{"formula": "amorphous InGaZnO4 (cooled at 3 K/ps)", "case": "O atom (bonded to 3 In and 1 Ga; 3.68 Å from the defect) at an O vacancy (charge +2; the missing O was bonded to 2 In, 1 Ga and 1 Zn; nearest metals In at 2.0 Å, Zn at 2.1 Å, Ga at 2.3 Å, In at 2.8 Å and In at 2.8 Å)", "xc": "HSE06 on r²SCAN geometries", "remark": "such values missed their lab check; a learned potential made the glass; includes a lasting rearrangement of the glass", "quadrupole coupling C_Q of ¹⁷O [MHz]": -2.69}